Computed values

Mg3Cd5Zn2S6Se4 [P1] by TASK → electron band mass 0.25 m0
BiS2 [C2/m], (001) surface, 4.4 Å film by PBEsol → calculated smallest direct gap 1.436 eV
GaInN<sub>2</sub> [R3m, #160], (11-20) slab, 10.2 Å film by PBEsol → IP 5.37 eV
NiAl<sub>3</sub> (nickel trialuminide) [R-3m, #166] by vdW-DF-cx → near-Fermi-level density of states (DOS, window half-width ≈ 0.2 eV) 0.313 states/eV per atom
Pt [Fm-3m], (110) surface, 4.2 Å film by MEAM (force field) → E<sub>surf</sub> 2.08 J/m^2 [experimental value: Pt (Fm-3m): mean surface energy = 2.28 J/m² (polycrystal)]
ThCr2Si2-type BaRu2As2 [I4/mmm], (101) surface, 3.9 Å film by LDA → conduction band minimum below the vacuum level 4.46 eV
AlInSb<sub>2</sub> [Cm, #8], neutral Sb vacancy (VSb) (site 2 of 6), 36-atom cell by HSE06 (remark: doubtful: the step to a band edge, which was taken from another method's bands, may not hold here) → calculated gap between the highest occupied and lowest unoccupied levels 0.000 eV
L12 MnNi<sub>3</sub> by RPBE (remark: doubtful) → average Fermi velocity 2.535 10⁵ m/s